LaMgCuP2 (P3m1) / r²SCAN / bulk over shear modulus 1.73 / longitudinal sound speed 5.53 km/s / transverse sound speed 3.16 km/s / mean sound speed 3.51 km/s / Debye temperature 381 K / minimum lattice thermal conductivity 0.88 W/(m K)